First-principles data

Formula	Symmetry	Method	Remark	Result
tetragonal Ti$_{4}$NbIn$_{5}$ intermetallic	P4/mmm	r²SCAN	metallic, and in good metals electrons carry most of the heat	bulk over shear modulus 1.64; longitudinal sound speed 4.94 km/s; transverse sound speed 2.87 km/s; mean sound speed 3.18 km/s; Debye temperature 353 K; minimum lattice thermal conductivity 0.83 W/(m K)
Pd3PtCu4	P4/mmm	r²SCAN	-	volume 13.3 Å³ per atom
3R beta-copper thiocyanate	R3m	GW (G₀W₀@r2SCAN)	-	quasiparticle weight at valence top 0.72; quasiparticle weight at conduction bottom 0.81
tetragonal strontium calcium bismuth oxide (Sr$_{2}$Ca$_{2}$Bi$_{2}$O)	I4/mmm	r2SCAN+rVV10	-	field gradient Vzz (Sr) -0.36 ×10²¹ V/m²; field gradient's asymmetry (Sr) 0.00; quadrupole coupling size (Sr) 2.64 MHz; highest NQR line (Sr) 0.441 MHz; field gradient Vzz (Ca) -4.01 ×10²¹ V/m²; field gradient's asymmetry (Ca) 0.08